DFT results

compound  system  method  remark  result
unsupported (101) nanosheet comprising 12 cationic layers of orthorhombic Pca21-Hf0.5Zr0.5O2  polar along c, Hf and Zr ordered in alternate layers, positive face carrying 1 extra OH⁻ and negative face 1 extra H⁺ per 37 Å²  r2SCAN+rVV10  not checked against measurements  mean bond length in cation plane 7 from the P+ surface 2.140 Å; mean bond length in cation plane 8 from the P+ surface 2.139 Å; mean bond length in cation plane 9 from the P+ surface 2.140 Å; mean bond length in cation plane 10 from the P+ surface 2.139 Å; mean bond length in cation plane 11 from the P+ surface 2.134 Å; mean bond length in cation plane 12 from the P+ surface 2.071 Å
freestanding HfO2 membrane with (110) faces and 8 cation layers, derived from the monoclinic P21/c polymorph  3 HCl adsorbed on each surface per 38 Å² cell  r2SCAN+rVV10  not checked against measurements; some molecules are loosely bound and turn easily; sensitive to the arrangement of H  mean nearest-neighbor cation–anion distance in cation layer 7 from the face with higher E_vac 2.149 Å; mean nearest-neighbor cation–anion distance in cation layer 8 from the face with higher E_vac 2.197 Å